Calculated properties

| formula | case | functional | remark | ⁶⁷Zn C_Q [MHz] | asymmetry η_Q of the quadrupole coupling tensor |
|---|---|---|---|---|---|
| a-InGaZnO₄ (cooling rate 3 K/ps) | Zn atom (bonded to 4 O at 1.89 to 2.04 Å), quenched structure 5, no defects | r²SCAN | such values missed their lab check; a learned potential made the glass | 17.6 | 0.86 |